formula	space group	case	method	CBM depth below vacuum [eV]
AuAlS2(001) slab	C2/c, #15	14.6 Å thick film	DFT (PBEsol)	4.3